First-principles data

Within ωB97X-D3(BJ), gaseous TaCl4(OPh)⁻ (doublet, anion of: tetrachloro(phenoxo)tantalum) is found to have a most positive spin population of an individual chlorine atom from Hirshfeld analysis of 0.06 and a Hirshfeld spin population on the phenoxo ligand of 0.00.